Calculated properties

rev-vdW-DF2 run on Rh(PF3)2(ads) on Rh(211) (remark: some starts fell apart, so it may be short-lived) finished: shortest bond from adsorbate Rh to surface Rh = 2.62 Å, Rh-P bond length within the adsorbate = 2.18 Å, F-P bond length within the adsorbate = 1.58 Å